Calculated properties

crystal; symmetry; method; remark; top optical phonon [cm⁻¹]
VNb2Ti; F-43m; PBEsol; without LO-TO splitting; 231
GaCuNi2; I-4m2; PET-OMat-S (machine-learned potential); without LO-TO splitting; 258